First-principles data

formula  system  functional  remark  result
Pca2₁ Hf0.5Zr0.5O2 with 12.5% Ti on the cation sites  (111)-oriented film at -2% epitaxial strain, biaxial, one Hf14Zr14Ti4O64 special quasirandom structure, uniform switching through the Pbcm phase, oxygen ions passing through the cation planes  r2SCAN+rVV10  not checked against measurements  polarization reversal barrier 101.7 meV per formula unit; energy difference between the reversed and initial states at fixed dopant positions -2.2 meV per formula unit; spontaneous polarization P_s (half the switched charge along c) 66.0 μC/cm2; out-of-plane P_s 39.4 μC/cm2
Zn-Hf co-doped wurtzite Al0.67Sc0.33N with 4.17% Zn and 4.17% Hf on the cation sites  fully relaxed, one Al28Sc16Hf2Zn2N48 SQS, lowest unconstrained polarization switching pathway found for 48 f.u.  r2SCAN+rVV10  not checked against measurements  polarization reversal barrier 54.7 meV per formula unit
polar orthorhombic (Pca21) ZrO2 with Sc on 12.5% of the cation sites and compensating vacancies on 3.12% of the O sites  (111) film at 0% biaxial strain, one quasi-random Zr28Sc4O62 cell, lowest unconstrained path found for polarization reversal in 32 formula units  HSE06 on r2SCAN+rVV10 geometries  not checked against measurements; the polar phase is strongly distorted  polarization reversal barrier 10.9 meV per formula unit
polar orthorhombic (Pca21) HfO2 with Sr on 6.25% of the cation sites and compensating vacancies on 3.12% of the O sites  (111) film at +2% biaxial strain, one quasi-random Hf30Sr2O62 cell, uniform polarization reversal with oxygen crossing the cation planes, through Pbcm  r2SCAN+rVV10  not checked against measurements; the polar phase is strongly distorted  polarization reversal barrier 153.9 meV per formula unit; energy difference between the reversed and initial states at fixed dopant positions 3.6 meV per formula unit; spontaneous polarization P_s (half the switched charge along c) 71.6 μC/cm2; out-of-plane P_s 40.3 μC/cm2
polar orthorhombic (Pca21) ZrO2 with Ti on 12.5% of the cation sites  (001) film at -2% biaxial strain, one quasi-random Zr28Ti4O64 cell, uniform polarization reversal through the tetragonal structure  LDA  not checked against measurements  polarization reversal barrier 44.8 meV per formula unit; energy difference between the reversed and initial states at fixed dopant positions 2.5 meV per formula unit; spontaneous polarization P_s (half the switched charge along c) 64.7 μC/cm2
HfO2 (polar orthorhombic Pca2₁) doped with Sc on 6.25% of the cation sublattice and charge-balanced by vacancies on 1.56% of O sites  (111)-oriented film at +3% epitaxial strain, biaxial, one Hf30Sc2O63 special quasirandom structure, uniform switching through the Pbcm phase, oxygen ions passing through the cation planes  HSE06 on r2SCAN+rVV10 geometries  not checked against measurements  polarization reversal barrier 208.6 meV per formula unit
Zn-Zr co-doped wurtzite GaN with 16.7% Zn and 16.7% Zr on the cation sites  film orientation (0001), -2% biaxial strain, single quasi-random Ga32Zn8Zr8N48 supercell, lowest unconstrained path located for switching 48 formula units  r2SCAN+rVV10  not checked against measurements  polarization reversal barrier 103.4 meV per formula unit
wurtzite GaN with Be on 25% of the cation sites and Sn on 25% of the cation sites  stress-free, one quasi-random Ga24Be12Sn12N48 cell, uniform polarization reversal through the layered hexagonal structure  LDA  not checked against measurements  polarization reversal barrier 356.6 meV per formula unit; energy difference between the reversed and initial states at fixed dopant positions 12.2 meV per formula unit; spontaneous polarization P_s (half the switched charge along c) 135.2 μC/cm2